First-principles data

Within PBE0@PBE, a sheet of indium(II) sulfide (InS) (in-plane strain: +0.75%, biaxial) is found to have a theoretical band gap of 3.31 eV.